DFT results

Cr adatom on free-standing single-layer hexagonal BN with a four-atom vacancy (one N plus its three nearest neighbours) and 6 O-substituted rim atoms by HSE06+rVV10 on r2SCAN+rVV10 geometries (remark: the same calculation in r2SCAN+rVV10 missed its lab check) → binding energy (at its deepest site, against the free atom, positive if bound) 0.31 eV, energy relative to the free atom (at the transition state for passing through) 0.24 eV, energy relative to an adatom on the pristine sheet (at its deepest site) -0.12 eV, energy relative to an adatom on the pristine sheet (at the transition state for passing through) 0.43 eV
Si dangling bond backed by two O and one Si near the SiO2/Si(110) interface, 1.4 Å into the amorphous SiO2 from interface 1, total charge 0, reaction: Si-H + H2O → Si-OH + H2 by RPBE (remark: one path at one site in one model; the products have a lower arrangement; not checked against measurements) → energy of the final state relative to the neutral passivated site alone and H2O in the gas 0.38 eV
ZrHfO4 (No. 7), tungsten-hydrogen pair (W_Hf–H_i), atomically ordered alloy, global-minimum geometry for each charge state q by DD-r2SCAN (remark: not checked against measurements) → relaxation volume (charge +1, Fermi level at the valence band top) -0.8 Å³, relaxation volume (charge +1, Fermi level at the conduction band bottom) 1.4 Å³
isolated system of one neutral hafnium atom and one neutral bismuth atom, lowest-energy state found, zero impact parameter, as a function of c.m. collision energy by scalar-relativistic LDA (remark: not checked against measurements; lacks spin-orbit coupling, which matters here) → distance of closest approach (at 1 eV) 2.021 Å, distance of closest approach (at 3 eV) 1.952 Å, distance of closest approach (at 10 eV) 1.798 Å, distance of closest approach (at 30 eV) 1.574 Å, distance of closest approach (at 100 eV) 1.288 Å
gas-phase dissociation CH2Ph → C7H6 (SMILES [CH]c1ccccc1) + H, parent molecule: benzyl radical by CCSD(T)//ωB97X-D3(BJ) (remark: not checked against measurements; a ground state's spin is unsure) → bond dissociation energy at 0 K 4.71 eV
the gas-phase ion-pair formation e⁻ + Ge(OH)(OtBu) → Ge(OtBu)⁺ + OH⁻ + e⁻ by B2GP-PLYP-D3(BJ)//ωB97X-D3(BJ) (remark: not checked against measurements) → thermochemical threshold energy at 0 K 8.84 eV
H2 adsorbed on Mo(110) precovered with 7.1 CO per nm², 1.12 nm² cell by r2SCAN+rVV10//rev-vdW-DF2 (remark: the same calculation in rev-vdW-DF2 missed its lab check on clean surfaces) → adsorption energy (negative if bound) -0.33 eV
the aqueous cleavage of the Sc-O bond of ScF2(H2O)-OSc(OH)2(H2O) (a cluster model of Sc2O3) by F⁻, 3 further explicit waters, etchant at 1 mol/L, an alternative to the lowest path found, a path on which the metal first binds the new group by PBE0-D3(BJ)/SMD//B3LYP-D4 (remark: this method missed its lab check; the metal has fewer neighbors than in many solids, so may react far more easily than its film; the metal may hold too few waters; ωB97M-V's barriers on metals are below measured ones; forms with a further bridge, which can be much lower, were left out) → Gibbs energy barrier at 25 °C (largest rise from the reactants or any minimum reached first) 48.3 kJ/mol